{"compound": "VIr5", "space_group": "P4/mmm, tetragonal", "method": "r²SCAN", "ρ [g/cc]": 19.99, "mean NN distance [Å]": 2.678, "cell parameter a [Å]": 2.710, "c-axis lattice parameter [Å]": 11.45, "mean bond length between the Ir site and its 12 nearest neighbours [Å]": 2.713}
{"compound": "BaAuInGe2", "space_group": "I4mm", "method": "PBEsol", "lowest zone-center optical phonon frequency (negative if imaginary) [cm^-1]": 52.60, "basal-plane resistivity due to electron-phonon scattering at 300 K [μΩ·cm]": 13.78, "phonon-limited electrical resistivity ρc at 300 K [μΩ·cm]": 29.16, "dimensionless electron–phonon coupling λel-ph": 0.413, "electron mean free path at 300 K [nm]": 10.13}
{"compound": "Sr2AlNbO6", "space_group": "P4/mmm, tetragonal", "method": "r²SCAN", "remark": "doubtful", "direction-averaged hole mass mh (harmonic mean) [m0]": 1.265}
{"compound": "YLuRu4Ge2Si2", "space_group": "Amm2, orthorhombic", "method": "r²SCAN", "theoretical E_gap [eV]": 0.00}
{"compound": "Zn3Hg3Se5Te", "space_group": "P3m1, trigonal", "method": "AM05", "ΔHf [eV/atom]": -0.38}
{"compound": "MgHg4STe4", "space_group": "I-4m2", "system": "at 4.5 GPa", "method": "r²SCAN", "atomic volume [Å^3/atom]": 30.4}
{"compound": "Al3Ga2PAs4", "space_group": "Imm2, orthorhombic", "system": "2 GPa", "method": "N12", "remark": "without LO-TO splitting", "highest-frequency Γ mode without LO–TO splitting [cm^-1]": 437}
{"compound": "Li2ZnGeTe4", "space_group": "I-42m", "method": "PET-MAD-S 1.6 (machine-learned potential)", "atomic volume [Å^3/atom]": 29.4}